Crystal, Symmetry, System, Theory, "ħω of C (softer of two modes perpendicular to the path, fixed host) [meV]", "ħω of C (stiffer of two modes perpendicular to the path, fixed host) [meV]"
Zr, P63/mmc, "C_i migration, highest-energy TS for 3D migration, C neighbors: 5 Zr", r²SCAN, 50, 80